Q: What does GGA-PBEsol give for a sodium dopant on a platinum site (site 3 of 3) in tetragonal Pt3Al (P4/mbm) (8.33% Na doping)?
A: The DOS within ~0.4 eV of EF is 0.459 states/eV per atom.

Q: What does vdW-DF2 give for monoclinic intermetallic FeIr2 (P2_1/m)?
A: The DOS within ~0.4 eV of EF is 1.026 states/eV per atom and the highest spin magnetic moment among all atomic sites is 2.394 μ_B.

Task: estimate the GGA-PBEsol result for tetragonal niobium chromium iron boride Nb4CrFeB4 (P4/m).
Answer: DOS within ~0.4 eV of EF 0.430 states/eV per atom, degree of spin polarisation around EF 19.08 %, largest normal-mode wavenumber at the simulation cell's Brillouin-zone center 707.6 1/cm, highest spin magnetic moment among all atomic sites 1.681 μ_B, μ_orb of the most magnetic element 0.053 μ_B and excess enthalpy over a mechanical mixture of P4/mbm Nb2FeB2 and P4/mbm Nb2CrB2 -3.675 meV/atom

Task: estimate the GGA-PBEsol result for orthorhombic hafnium zirconium aluminum arsenide Hf5ZrAlAs2 (Amm2).
Answer: DOS within ~0.4 eV of EF 0.406 states/eV per atom, GH 71.37 GPa, Young's modulus E in the Hill approximation 182.1 GPa, largest normal-mode wavenumber at the simulation cell's Brillouin-zone center 438.8 1/cm, excess enthalpy over a mechanical mixture of P-62m Zr6AlAs2 and P-62m Hf6AlAs2 13.62 meV/atom and ν_VRH 0.276

Q: What does GGA-PBEsol give for a bismuth dopant on a tin site in ζ′-Au5Sn (1-in-4 replacement)?
A: The DOS within ~0.4 eV of EF is 0.296 states/eV per atom.

Q: What does HSE give for rhombohedral intermetallic Hf2RhAl3 (R-3m)?
A: The DOS within ~0.4 eV of EF is 0.524 states/eV per atom, the GH is 98.03 GPa, the Young's modulus E in the Hill approximation is 241.7 GPa, the elastic constant C11 is 267.2 GPa, the elastic constant C12 is 79.51 GPa and the elastic constant C13 is 90.92 GPa.

Q: What does r²SCAN give for a neutral nitrogen vacancy defect in rhombohedral Zr4C2NO (R-3m) (32-atom supercell)?
A: The DOS within ~0.4 eV of EF is 0.278 states/eV per atom.

Task: estimate the GGA-PBEsol result for a neutral native niobium interstitial in tetragonal intermetallic YNb2Ru3 (P4/mmm) (24-atom supercell).
Answer: DOS within ~0.4 eV of EF 0.828 states/eV per atom